compound & space group & case & method & remark & result \\
\hline
(001) surface of SnF4 & - & reaction Sn(DME)* + 4 F* → Sn vacancy + SnF4(DME)(g) (DME = 1,2-dimethoxyethane) at a top Sn atom (originally bonded to 6 F), 1.65 nm² cell & rev-vdW-DF2//r²SCAN+rVV10 & not checked against measurements & energy cost of releasing the etch product from the surface into the gas phase 3.23 eV \\
Mo & Im-3m & decohesion at a (100) layer of platinum atoms substituting for molybdenum, 2.52 Pt per nm² or 1 per 4 primitive cells of the plane, neutral cell, cut between atomic planes 1.58 Å apart, with Pt in the crystal before cleaving & r²SCAN & r2SCAN probably overstates the clean faces' magnetism & q_Bader(Pt) -1.34 e; shortest platinum-molybdenum distance 2.781 Å; dilation normal to the plane of the sheet -0.01 Å \\
the aqueous cleavage of the Si-Si bond of SiH2-SiH2 in the ring SiH2(SiH2)4 (a cluster model of amorphous silicon) by water & - & 3 further explicit waters, in pure water, direct path with no adduct & ωB97M-V/SMD//B3LYP-D4 & this method missed its lab check; the change with temperature is unreliable & ΔG‡(80 °C, largest rise from reactants or any earlier minimum) 125.7 kJ/mol; log10 of the per-bond transition state theory rate in s⁻¹ at 80 °C in pure H2O -5.7; ΔG‡(160 °C, largest rise from reactants or any earlier minimum) 139.5 kJ/mol; log10 of the per-bond transition state theory rate in s⁻¹ at 160 °C in pure H2O -3.9 \\
intermediate in the aqueous oxidation of the Si-H bond of Si(OSiH3)2(SiH3)-H (a cluster model of silicon's native oxide) by ClO⁻ & - & 3 further explicit waters, etchant at 1 mol/L, multistep oxidation; at this point: adduct & ωB97M-V/SMD//B3LYP-D4 & - & WBI(Si–H_leaving) 0.85; partial charge on the central Si from IAO population analysis 1.23 e; net atomic charge of the leaving H from IAO population analysis -0.21 e \\
Si(100)-(2×1) with a monolayer of hydrogen (one H on every dimerized Si) & - & reaction Si-H* + Ge2H6 → Si-GeH3* + GeH4 (ligand exchange on a hydrogen-ended surface; GeH3 = germyl), 1.18 nm² cell & transition-state theory on HSE06-D3(BJ)//r²SCAN+rVV10 with a CCSD(T) cluster correction & not checked against measurements & log10 of the reaction rate per free site (s⁻¹) from the gas phase at 1 Torr and 100 °C -28.6; log10 of the reaction rate per free site (s⁻¹) from the gas phase at 1 Torr and 200 °C -22.2; log10 of the reaction rate per free site (s⁻¹) from the gas phase at 1 Torr and 300 °C -17.9; log10 of the reaction rate per free site (s⁻¹) from the gas phase at 1 Torr and 400 °C -14.9; log10 of the rate constant (s⁻¹) for reaction from the adsorbed state at 100 °C -23.4; log10 of the rate constant (s⁻¹) for reaction from the adsorbed state at 200 °C -15.7 \\
otherwise clean Ge(001)-2×1 & - & reaction SiCl2* → SiCl* + Cl* (decomposition of an adsorbed fragment; the group's Cl moves to a surface Ge atom that is two bonds from its site) bridging the two atoms of one dimer (Ge and Ge), 2.56 nm² cell & HSE06-D3(BJ)//r²SCAN+rVV10 & not checked against measurements & net energy change on reaction, ΔE 0.35 eV \\
gallium zinc oxide (amorphous, 5 Ga per 1 Zn) & - & O atom (bonded to 3 Ga; 3.64 Å from the defect) at interstitial H (charge -1; as a hydroxyl; nearest metals Ga at 2.4 Å, Ga at 2.5 Å, Ga at 2.6 Å, Ga at 3.1 Å and Ga at 3.2 Å) & r²SCAN & not checked against measurements; a learned potential made the glass; metals trap two of the electrons; includes a lasting rearrangement of the glass; without the cell's charged background, about 0.2 eV higher per unit of positive charge; with the core hole its sign may differ & O 1s binding energy shift in the initial-state approximation, relative to the O mean in the pristine film 0.73 eV; change in the atom's initial-state O 1s binding energy on introducing the defect 0.41 eV \\
TiN(111) with a complete O monolayer at the would-be N positions and 1/3 ML of H bound to O & - & surface Ti atom (bonded to 3 O and 3 N, and to C of the adsorbate; 0.9 Å below the adsorbate-free surface's top heavy atom) beside intact adsorbed CF2, coverage 1.08 per nm² & r²SCAN+rVV10 & an idealized termination; at best metastable, as a reacted form is lower & shortest Ti–O bond length 1.98 Å; maximum Ti–O bond length 2.18 Å; shortest Ti–N bond length 2.12 Å; maximum Ti–N bond length 2.19 Å; titanium–carbon bond distance to the adsorbate 2.12 Å \\
clean c-TaN(100) with a distorted structure & - & N atom (bonded to 2 C and Sn; N-C 1.45 Å, N-Sn 2.07 Å) of intact adsorbed Sn(NMe2)4, coverage 0.65 per nm² & r²SCAN on r²SCAN+rVV10 geometries & the thin slab distorts; the surface is metastable, as it has a lower form; at best metastable, as a reacted form is lower & ground-state Bader charge of N -1.29 e \\
reaction Co(Me-amd)2* + O* → Co(Me-amd)* + CH3NC(CH3)(O)NCH3* on Co(0001) & - & Me-amd: N,N'-dimethylacetamidinate & optB88-vdW//rev-vdW-DF2 & this method puts whole depositions too far uphill & reaction energy with each species adsorbed separately 1.40 eV \\
amorphous In-Ga oxide (In:Ga = 3:1) & - & O atom (neighbours Ga at 1.85 Å (which has 4 O), In at 2.16 Å (5 O), In at 2.24 Å (3 O); 3.08 Å from the defect) at an O vacancy (charge 0; the missing O was bonded to 3 In; nearest metals In at 1.6 Å, In at 2.2 Å, In at 2.6 Å, In at 2.8 Å and Ga at 3.0 Å), 1 eV broadening, energy scale calibrated to ZnO's measured peak & r²SCAN with half a core hole & such values missed their lab check; a learned potential made the glass & O K-edge absorption onset at a cross section of 0.25 Mb 531.56 eV; intensity-weighted mean energy of the O K-edge absorption (528–548 eV) 538.18 eV; position of the 1st of 3 absorption peaks at the O K edge 534.4 eV; O K-edge absorption peak energy (2nd of 3 peaks) 537.9 eV; hν at O K-edge XAS peak 3 of 3 541.6 eV \\
alpha-Bi2Se3 & - & Si_Se defect, on the 6c site with 3 Bi neighbours at a mean 2.85 Å & HSE06 & spin-orbit coupling matters here, and is left out; this method missed its lab check & (4+/0) defect level above the top of the valence band 0.61 eV; (4+/0) defect level below the bottom of the conduction band 0.23 eV \\
the reaction CH3CH* → CH2CH* + H* on Si-terminated HfSi(210) (axes b < c < a) & - & - & harmonic transition-state theory on rev-vdW-DF2 & this method missed its lab check on barriers & log₁₀ of the forward rate constant kf (s⁻¹) at 200 °C 5.9; log₁₀ of the forward rate constant kf (s⁻¹) at 300 °C 7.2; log₁₀ of the forward rate constant kf (s⁻¹) at 400 °C 8.1; log10 of the reverse rate coefficient in s⁻¹ per surface site at 300 °C, for unit coverages of the reacting species 9.4 \\
Ru2Al3 & I4/mmm & vacancy-mediated indium diffusion, on Al's site, paired with a vacancy of Al, rich limits set by the pure elements or spontaneous vacancies, ignoring other compounds & r²SCAN & this method missed its lab check; an upper bound; diffusion in real samples may be far faster & Ea for diffusion, equilibrium cv, Ru-rich 3.21 eV; Ea for diffusion, equilibrium cv, Al-rich 4.48 eV \\
gaseous In(OiPr)2 & - & name: diisopropoxoindium & G0W0@ωB97X-D3(BJ)//ωB97X-D3(BJ) & not checked against measurements & BE of occupied level 1 (levels counted from the highest, degeneracies grouped) 8.0 eV; BE of occupied level 2 (levels counted from the highest, degeneracies grouped) 9.5 eV; BE of occupied level 3 (levels counted from the highest, degeneracies grouped) 9.5 eV; BE of occupied level 4 (levels counted from the highest, degeneracies grouped) 9.9 eV; BE of occupied level 5 (levels counted from the highest, degeneracies grouped) 10.2 eV; BE of occupied level 6 (levels counted from the highest, degeneracies grouped) 10.4 eV \\
wurtzite AlN & P63mc & Hf on Al's site next to Si on Al's site, in its lowest form at each charge & HSE06 & not checked against measurements & (+/0) defect level above the top of the valence band 4.63 eV; dε(+1/0)/dP, referenced to the VBM 15 meV/GPa; ∂(E_CBM − ε(+1/0))/∂P 28 meV/GPa \\